DFT results

When an O atom (bonded to 1 In, 1 Ga and 1 Zn; 3.71 Å from the defect) at an O vacancy (charge 0; the missing O was bonded to 1 In, 1 Ga and 1 Zn; nearest metals Zn at 1.7 Å, Ga at 1.7 Å, In at 2.5 Å, Ga at 2.6 Å and In at 2.9 Å) in InGaZnO4 with an amorphous structure is calculated with r2SCAN meta-GGA (remark: such values missed their lab check; a learned potential made the glass; includes a lasting rearrangement of the glass), the ¹⁷O quadrupole coupling constant (C_Q) is 5.37 MHz and the ηQ is 0.46.